Simulation summary

Within hybrid DFT (HSE06), a gallium vacancy near the interface of HfO2 with the (110) surface of GaAs (1.1 Å into the GaAs from interface 2, the lower (110) face of GaAs against HfO2, at a site bonded to 3 As + 1 O) (remark: one site in one model; the defect moves or rebonds away from this site; this method missed its lab check) is found to have a vertical level above valence band of GaAs (charge 0 to -1) of 0.47 eV, a relaxation energy after the vertical transition (charge 0 to -1) of 0.39 eV, a vertical level above valence band of GaAs (charge -1 to 0) of -0.15 eV, a relaxation energy after the vertical transition (charge -1 to 0) of 0.22 eV and a mass-weighted displacement ΔQ between the charge states (0/-1) of 4.5 amu^½ Å.
V_O near the Al2O3/GaAs(001) interface (As-terminated GaAs) (2.5 Å into the amorphous Al2O3 from interface 1, the upper As-terminated (001) face of GaAs against Al2O3, at a site bonded to 3 Al) was studied in hybrid DFT (HSE06) (remark: one site in one model; one charge is only metastable; this method missed its lab check; includes rebonding), where its vertical level above valence band of GaAs (charge +1 to 0) equals 0.46 eV, its relaxation energy after the vertical transition (charge +1 to 0) equals 1.16 eV and its mass-weighted displacement ΔQ between the charge states (+1/0) equals 3.5 amu^½ Å.
Within hybrid DFT (HSE06), a single arsenic vacancy near the interface of fully strained Al0.25Ga0.75As on (001)-oriented GaAs (9.2 Å into the GaAs from interface 1, at a site bonded to 4 Ga) (remark: one site in one model; one charge is only metastable; this method missed its lab check) is found to have a vertical level above valence band of GaAs (charge +2 to +1) of 0.39 eV, a relaxation energy after the vertical transition (charge +2 to +1) of 0.62 eV and a mass-weighted displacement ΔQ between the charge states (+2/+1) of 11.6 amu^½ Å.